Calculations on MgCdZn2O4 (Pm) with GW (G₀W₀@PBE) yield a calculated energy gap of 1.55 eV.